Simulation summary

PbMn2F6 (space group P-31m) / r²SCAN+U / K0: 67 GPa
FeCo2B(0 2 1) surface (space group Pnma, orthorhombic) / r2SCAN meta-GGA / work function: 4.6 eV